Simulation summary

monoclinic CuHg2AlSeS3 in Cm, no. 8 was studied in LDA (remark: doubtful: it includes the strain energy of another functional's geometry), where its E_form equals -0.54 eV per atom.